DFT results

| crystal | symmetry | system | method | cell volume per atom [Å³ per atom] |
|---|---|---|---|---|
| TiNbSi2 | Pmmm | +3% uniaxial strain along [010] | LDA | 14.6 |